According to AM05, cubic BaSrCoNiO₆ [F4̄3m] has a volume of 11.3 A^3/atom.
According to PET-OMat-S (machine-learned potential), tetragonal NiLi₃ [P4/mmm] has an elastic constant C44 of 12.09 GPa, a ν_H of 0.364, a longitudinal wave velocity of the polycrystalline aggregate of 4.257 km/s, a transverse acoustic velocity v_T in polycrystalline form of 1.966 km/s and a Debye temperature from elastic constants of 270.8 K.